Calculated properties

## Ag$_{2}$HgBr$_{2}$I$_{2}$ [C2]
HISS results
calculated widest band gap in the vicinity of the Fermi level: 2.756 eV
calculated electronic gap between occupied and empty levels: 2.756 eV